Computed values

Pd5Al3 (space group P63/mcm, no. 193), neutral Al vacancy defect (v_Al), 32-atom cell
functional: GGA-PBEsol
density of states N(E) averaged over approximately EF ± 0.4 eV: 0.389 states/eV per atom

SrAgP (space group P63/mmc, no. 194), Ge atom occupying a P lattice site (Ge_P), 1 in 8
functional: HSE06 hybrid DFT
remark: doubtful
calculated widest gap in the density of states around EF: 0.547 eV

YbNiGa(001) (space group Pnma, no. 62), 14.7 Å film
functional: SOGGA
remark: doubtful: it includes the strain energy of another functional's geometry
γ_surf: 1.4 J m⁻²

Nb2Sn3S6Se4 (space group Cm, no. 8), 2D slab, 2 layers
functional: r2SCAN+D3(BJ)
remark: doubtful
conduction band minimum below the vacuum level: 5.5 eV